Computed values

1. ordinary C–C bond in the vicinity of the interface of SiO2 with the polar surfaces of 4H-SiC (model 4), 1.1 Å into the 4H-SiC from interface 1, the Si face, (0001), of 4H-SiC against SiO2, total charge 0, reaction: C-C + H2 → C-H + H-C: r2SCAN+rVV10 (remark: one path at one site in one model; not checked against measurements) E_TS − E_IS 3.31 eV, E_TS − E_FS 3.49 eV, E_FS − E_IS -0.18 eV
2. SiO2 on Si(001), Si dangling bond (backed by three Si, a model of the Pb1 centre) near the interface, 0.6 Å into the Si from interface 2, total charge 0, reaction: Si-H + HF → Si-F + H2: r2SCAN+rVV10 (remark: one path at one site in one model; not checked against measurements) E_TS − E_IS 1.52 eV